formula; method; remark; point-defect segregation energy from bulk CuAl2 (negative if exothermic) [eV]
diffusion of the Cu vacancy along the (101)[010] symmetric tilt grain boundary in θ-CuAl2; PBEsol; "not checked against measurements; a lower structure of the clean boundary exists"; -0.09